Simulation summary

- LaRu2Cd2B (space group P4/mmm), Ag on the Ru site, substitution level 1/8: DFT (PBEsol) substitution energy 0.26 eV
- AlGaO3 (space group P-1), Pb on the Al site, substitution level 1/6: DFT (PBEsol) substitution energy 7.20 eV
- LiAgCl2 (space group C2/m), Na substituting for Li, 1 in 8: SevenNet-0 (machine-learned potential) substitution energy -0.07 eV
- ordered In0.75Ga0.25Te0.25Se0.75 (space group P3m1), Si on the Ga site, substitution level 1/4: DFT (LDA) (remark: doubtful: it includes the strain energy of another functional's geometry) substitution energy 1.32 eV
- wurtzite indium mononitride, Ti on the In site, substitution level 1/18: DFT (PBEsol) substitution energy -3.12 eV
- GeC7 (space group P-43m), Si on the Ge site, substitution level 1/8: DFT (r2SCAN) substitution energy -2.32 eV
- PdAu (space group R-3m), Ag substituting for Au, under -0.5% of biaxial strain in the (0001) plane ({111} on the underlying cubic axes), 1 in 16: PW91 (remark: doubtful: it includes the strain energy of another functional's geometry) substitution energy -0.13 eV
- α-Si3N4 (space group P31c), Ge substituting for Si (site 2 of 2), 1 in 12: PET-OMat-S (machine-learned potential) substitution energy 2.58 eV
- ordered Ba0.5Sr0.5Hf0.5Ti0.5O3 (space group I-4), Ta on the Ti site, substitution level 1/4: MACE-MPA-0 (machine-learned potential) substitution energy 0.05 eV
- ordered Hf0.25Zr0.75O2 (space group I-42m), Ta on the Zr site (site 1 of 2), substitution level 1/12: r2SCAN+D3(BJ) (remark: doubtful: it includes the strain energy of another functional's geometry) substitution energy 3.47 eV
- TaSiC2 (space group P3m1), P on the C site (next to 3 Si and 1 Ta), substitution level 1/18: MACE-MPA-0 (machine-learned potential) substitution energy -0.56 eV
- HfNbCN (space group P-6m2), B on the C site, substitution level 1/8: DFT (r2SCAN) (remark: doubtful: it includes the strain energy of another functional's geometry) substitution energy 0.87 eV
- titanium(II) oxide (space group Pm-3m), N on the O site, substitution level 1/12: DFT (PBE) substitution energy 3.11 eV
- CrB-type niobium monoboride, Se on the B site, substitution level 1/14: DFT (PBE) (remark: doubtful: it includes the strain energy of another functional's geometry) substitution energy 3.91 eV
- NbW2MoSe8 (space group Pmm2), Fe substituting for W (site 2 of 2), 1 in 4: r2SCAN+rVV10 (remark: doubtful: it includes the strain energy of another functional's geometry) substitution energy 1.25 eV
- In2AlSb3 (space group I-4m2), Ga on the Al site, substitution level 1/5: MACE-MPA-0 (machine-learned potential) substitution energy -0.01 eV
- Si4C3Ge (space group Amm2), As on the Ge site, substitution level 1/4: MACE-MPA-0 (machine-learned potential) substitution energy -0.82 eV
- SnSi5 (space group P3m1), Bi on the Sn site, substitution level 1/4: DFT (r2SCAN) substitution energy 1.18 eV
- ordered Al0.25Sc0.5In0.25N (space group I4/mmm), S on the N site (next to 1 Al, 1 In and 4 Sc), substitution level 1/16: SevenNet-0 (machine-learned potential) substitution energy 1.42 eV
- CsRbSnI6 (space group F-43m), Ga on the Sn site, substitution level 1/4: DFT (LDA) (remark: doubtful: it includes the strain energy of another functional's geometry) substitution energy 0.35 eV
- In2AlAsSb2 (space group P3m1), Sn on the Sb site (next to 1 Al and 3 In), substitution level 1/8: vdW-DF2 (remark: doubtful: it includes the strain energy of another functional's geometry) substitution energy 0.62 eV
- MnV (space group Pm-3m), Ag on the vanadium site, substitution level 1/16: DFT (LDA) (remark: doubtful: it includes the strain energy of another functional's geometry) substitution energy 3.03 eV
- IrPtSi2 (space group P21/m), Ag substituting for Ir, 1 in 8: DFT (PBEsol) substitution energy 2.32 eV
- InSbTe3, Cl on the Te site (next to 3 In and 3 Sb) in a sheet, substitution level 1/12: PET-OMAD-S (machine-learned potential) substitution energy -0.96 eV
- Zn2SSe (space group P-4m2), Br substituting for S, 1 in 8: DFT (PBE) (remark: doubtful) substitution energy 1.52 eV
- double perovskite Ba2ScNbO6, La on the Sc site, substitution level 1/4: DFT (PBEsol) substitution energy 2.28 eV
- double perovskite barium yttrium ruthenium oxide, Ca on the Y site, substitution level 1/4: SevenNet-0 (machine-learned potential) substitution energy 2.25 eV
- lead(II) titanate (space group Pm), Bi on the Pb site, substitution level 1/6: DFT (PBE) substitution energy 1.27 eV
- Cu2ZnSnS4 (space group I-42m), In substituting for Sn, 1 in 4: DFT (PBE) (remark: doubtful: it includes the strain energy of another functional's geometry) substitution energy -0.43 eV
- ordered Ga0.375Al0.625P (space group P3m1), S on the P site (next to 2 Al and 2 Ga), substitution level 1/16: r2SCAN+D3(BJ) (remark: doubtful: it includes the strain energy of another functional's geometry) substitution energy 0.35 eV
- CrTiN2 (space group R-3m), Ta on the Ti site, substitution level 1/7: DFT (PBEsol) substitution energy 1.51 eV
- W3MoS8 (space group Pmm2), Nb substituting for W (site 2 of 3), 1 in 6: DFT (LDA) (remark: doubtful: it includes the strain energy of another functional's geometry) substitution energy -0.65 eV